When NbCdI4 [C2/m] is calculated with LDA, the ΔEf is -0.82 eV per atom.
When trigonal RbCu3TeSe [P3m1, No. 156] is calculated with MACE-MPA-0 (machine-learned potential), the ΔEf is -0.35 eV per atom.
When Li2RaSnSe4 [I-42m] is calculated with r2SCAN+D3(BJ), the ΔEf is -1.35 eV per atom.
When AlBAsSb [R3m] is calculated with PET-OMAD-S (machine-learned potential), the ΔEf is 0.33 eV per atom.
When MgCdHg2S4 [Pm] is calculated with PBEsol+D3(BJ), the ΔEf is -0.80 eV per atom.
When monoclinic K2PbBr4 [C2/m, No. 12] is calculated with HSE06, the ΔEf is -1.54 eV per atom.
When Rb2SnF2Cl4 [C2/m] is calculated with r2SCAN+SOC, the ΔEf is -2.15 eV per atom.
When Y2CoCuC [P4/mmm] is calculated with HSE06, the ΔEf is -0.26 eV per atom.